First-principles data

| compound | case | method | remark | result |
|---|---|---|---|---|
| H-terminated Si(001)-(2×1) under +3.0% in-plane strain | neutral In atom on Si's site, 2.51 nm² supercell | rev-vdW-DF2//r2SCAN+rVV10 | r2SCAN+rVV10 missed its lab check | segregation energy from the ninth to the top atomic layer, negative if favourable -0.01 eV; segregation energy to the 2nd atomic layer from the 9th (negative = energetically favored) -0.15 eV; ΔE(9→3) between dimer rows, negative when favorable -0.34 eV; segregation energy to the 3rd atomic layer from the 9th, under a dimer row (negative = energetically favored) 0.25 eV; segregation energy from layer 9 to layer 4 (between dimer rows), negative if favorable -0.19 eV; energy of the atom in the fourth layer under a dimer row relative to the ninth layer 0.21 eV |
| Ge(001)-(2×1):H | neutral Si atom on Ge's site, 1.28 nm² supercell | r2SCAN+rVV10 | this method missed its lab check | segregation energy from the ninth to the top atomic layer, negative if favourable -0.13 eV; segregation energy to the 2nd atomic layer from the 9th (negative = energetically favored) 0.00 eV; ΔE(9→3) between dimer rows, negative when favorable 0.03 eV; segregation energy to the 3rd atomic layer from the 9th, under a dimer row (negative = energetically favored) -0.03 eV; segregation energy from layer 9 to layer 4 (between dimer rows), negative if favorable 0.04 eV; energy of the atom in the fourth layer under a dimer row relative to the ninth layer -0.04 eV |
| H-covered 3C-SiC(001)-2×1 | neutral P atom on Si's site, 1.52 nm² supercell | RPBE//r2SCAN+rVV10 | r2SCAN+rVV10 missed its lab check; a carrier lies partly on the slab's underside | segregation energy from the ninth to the top atomic layer, negative if favourable -0.20 eV; ΔE(9→3) between dimer rows, negative when favorable 0.24 eV; segregation energy to the 3rd atomic layer from the 9th, under a dimer row (negative = energetically favored) 0.22 eV; segregation energy from the ninth atomic layer to the top atomic layer, with that site's H gone to the gas as ½ H2 (negative if favourable) -1.28 eV |
| H-terminated Si(001)-(2×1) under +3.0% in-plane strain | neutral Sn atom on Si's site, 2.51 nm² supercell | HSE06-D3(BJ)//r2SCAN+rVV10 | r2SCAN+rVV10 missed its lab check | segregation energy from the ninth to the top atomic layer, negative if favourable 0.02 eV; segregation energy to the 2nd atomic layer from the 9th (negative = energetically favored) -0.15 eV; ΔE(9→3) between dimer rows, negative when favorable -0.31 eV; segregation energy to the 3rd atomic layer from the 9th, under a dimer row (negative = energetically favored) 0.18 eV; segregation energy from layer 9 to layer 4 (between dimer rows), negative if favorable -0.20 eV; energy of the atom in the fourth layer under a dimer row relative to the ninth layer 0.18 eV |
| Si(001)-(2×1):Br | neutral P atom on Si's site, 2.36 nm² supercell | HSE06-D3(BJ)//r2SCAN+rVV10 | r2SCAN+rVV10 missed its lab check; its electronic state is in doubt | segregation energy from the ninth to the top atomic layer, negative if favourable 0.49 eV; segregation energy to the 2nd atomic layer from the 9th (negative = energetically favored) -0.14 eV; ΔE(9→3) between dimer rows, negative when favorable 0.23 eV; segregation energy to the 3rd atomic layer from the 9th, under a dimer row (negative = energetically favored) -0.26 eV; segregation energy from layer 9 to layer 4 (between dimer rows), negative if favorable 0.15 eV; energy of the atom in the fourth layer under a dimer row relative to the ninth layer -0.13 eV |
| clean Ge(001)-2×1, strained by −3.0% in its plane | neutral B atom on Ge's site, 1.20 nm² cell | rev-vdW-DF2//r2SCAN+rVV10 | r2SCAN+rVV10 missed its lab check | segregation energy from the ninth to the top atomic layer, negative if favourable 0.69 eV; segregation energy to the 2nd atomic layer from the 9th (negative = energetically favored) 0.30 eV; ΔE(9→3) between dimer rows, negative when favorable 0.24 eV; segregation energy to the 3rd atomic layer from the 9th, under a dimer row (negative = energetically favored) 0.06 eV; segregation energy from layer 9 to layer 4 (between dimer rows), negative if favorable 0.18 eV; energy of the atom in the fourth layer under a dimer row relative to the ninth layer -0.14 eV |
| H-covered Si(001)-2×1 | neutral N atom on Si's site, 2.36 nm² cell | RPBE//r2SCAN+rVV10 | r2SCAN+rVV10 missed its lab check; includes a rearrangement of the surface | segregation energy from the ninth atomic layer to the top atomic layer (negative if favourable) -0.82 eV; segregation energy from the ninth atomic layer to the third atomic layer (between the dimer rows) (negative if favourable) 0.24 eV; segregation energy from the ninth atomic layer to the third atomic layer (under a dimer row) (negative if favourable) -0.53 eV; segregation energy from the ninth atomic layer to the fourth atomic layer (between the dimer rows) (negative if favourable) 0.16 eV; segregation energy from the ninth atomic layer to the fourth atomic layer (under a dimer row) (negative if favourable) -0.23 eV; segregation energy from the ninth atomic layer to the sixth atomic layer (negative if favourable) 0.02 eV |
| H-terminated Si(001)-(2×1) under −3.0% in-plane strain | neutral C atom on Si's site, 2.22 nm² supercell | rev-vdW-DF2//r2SCAN+rVV10 | r2SCAN+rVV10 missed its lab check | segregation energy from the ninth to the top atomic layer, negative if favourable -0.67 eV; segregation energy to the 2nd atomic layer from the 9th (negative = energetically favored) -0.52 eV; ΔE(9→3) between dimer rows, negative when favorable 0.28 eV; segregation energy to the 3rd atomic layer from the 9th, under a dimer row (negative = energetically favored) -0.52 eV; segregation energy from layer 9 to layer 4 (between dimer rows), negative if favorable 0.21 eV; energy of the atom in the fourth layer under a dimer row relative to the ninth layer -0.39 eV |
| Si(001)-(2×1):H | neutral Bi atom on Si's site, cell area 2.36 nm² | rev-vdW-DF2//r2SCAN+rVV10 | r2SCAN+rVV10 missed its lab check; the dopant has lost some of that site's bonds | segregation energy from the ninth atomic layer to the top atomic layer (negative if favourable) -0.27 eV |
| Si(001)-(2×1):Cl | neutral As atom on Si's site, 2.36 nm² supercell | RPBE//r2SCAN+rVV10 | r2SCAN+rVV10 missed its lab check | segregation energy from the ninth to the top atomic layer, negative if favourable 0.66 eV; segregation energy to the 2nd atomic layer from the 9th (negative = energetically favored) -0.03 eV; ΔE(9→3) between dimer rows, negative when favorable 0.09 eV; segregation energy to the 3rd atomic layer from the 9th, under a dimer row (negative = energetically favored) 0.02 eV; segregation energy from layer 9 to layer 4 (between dimer rows), negative if favorable 0.03 eV; energy of the atom in the fourth layer under a dimer row relative to the ninth layer -0.02 eV |
| H-covered diamond(001)-2×1 | neutral N atom on C's site, 1.01 nm² cell | RPBE//r2SCAN+rVV10 | r2SCAN+rVV10 missed its lab check; a carrier lies partly on the slab's underside; its electronic state is in doubt | segregation energy from the ninth to the top atomic layer, negative if favourable -0.53 eV; energy of the atom in the fourth layer under a dimer row relative to the ninth layer -0.09 eV; segregation energy to the 6th atomic layer from the 9th (negative = energetically favored) 0.13 eV |
| Cl-covered Ge(001)-2×1 | neutral C atom on Ge's site, 1.28 nm² cell | rev-vdW-DF2//r2SCAN+rVV10 | r2SCAN+rVV10 missed its lab check | segregation energy from the ninth to the top atomic layer, negative if favourable 0.14 eV; segregation energy to the 2nd atomic layer from the 9th (negative = energetically favored) -0.43 eV; ΔE(9→3) between dimer rows, negative when favorable 0.30 eV; segregation energy to the 3rd atomic layer from the 9th, under a dimer row (negative = energetically favored) -0.36 eV; segregation energy from layer 9 to layer 4 (between dimer rows), negative if favorable 0.22 eV; energy of the atom in the fourth layer under a dimer row relative to the ninth layer -0.31 eV |
| Ge(001)-(2×1):H | neutral As atom on Ge's site, 1.28 nm² supercell | RPBE//r2SCAN+rVV10 | r2SCAN+rVV10 missed its lab check | segregation energy from the ninth to the top atomic layer, negative if favourable 0.08 eV; segregation energy to the 2nd atomic layer from the 9th (negative = energetically favored) -0.15 eV; ΔE(9→3) between dimer rows, negative when favorable 0.01 eV; segregation energy to the 3rd atomic layer from the 9th, under a dimer row (negative = energetically favored) -0.15 eV; segregation energy from layer 9 to layer 4 (between dimer rows), negative if favorable -0.03 eV; energy of the atom in the fourth layer under a dimer row relative to the ninth layer -0.08 eV |
| Ge(001)-(2×1):H | neutral Sb atom on Ge's site, 1.28 nm² supercell | r2SCAN+rVV10 | this method missed its lab check | segregation energy from the ninth to the top atomic layer, negative if favourable 0.11 eV; segregation energy to the 2nd atomic layer from the 9th (negative = energetically favored) -0.17 eV; ΔE(9→3) between dimer rows, negative when favorable -0.17 eV; segregation energy to the 3rd atomic layer from the 9th, under a dimer row (negative = energetically favored) -0.08 eV; segregation energy from layer 9 to layer 4 (between dimer rows), negative if favorable -0.16 eV; energy of the atom in the fourth layer under a dimer row relative to the ninth layer -0.01 eV |
| clean Si(001) 2×1 | neutral Ga atom on Si's site, 2.36 nm² supercell | rev-vdW-DF2//r2SCAN+rVV10 | r2SCAN+rVV10 missed its lab check; may include the trapping of the dopant's carrier | segregation energy from the ninth to the top atomic layer, negative if favourable -1.05 eV; segregation energy to the 2nd atomic layer from the 9th (negative = energetically favored) -0.47 eV; ΔE(9→3) between dimer rows, negative when favorable -0.31 eV; segregation energy to the 3rd atomic layer from the 9th, under a dimer row (negative = energetically favored) -0.50 eV; segregation energy from layer 9 to layer 4 (between dimer rows), negative if favorable -0.17 eV; segregation energy to the 6th atomic layer from the 9th (negative = energetically favored) 0.00 eV |
| Ge(001)-(2×1):Cl | neutral Ga atom on Ge's site, 1.28 nm² supercell | rev-vdW-DF2//r2SCAN+rVV10 | r2SCAN+rVV10 missed its lab check | segregation energy from the ninth to the top atomic layer, negative if favourable -0.21 eV; segregation energy to the 2nd atomic layer from the 9th (negative = energetically favored) 0.09 eV; ΔE(9→3) between dimer rows, negative when favorable -0.11 eV; segregation energy to the 3rd atomic layer from the 9th, under a dimer row (negative = energetically favored) 0.19 eV; segregation energy from layer 9 to layer 4 (between dimer rows), negative if favorable -0.06 eV; energy of the atom in the fourth layer under a dimer row relative to the ninth layer 0.11 eV |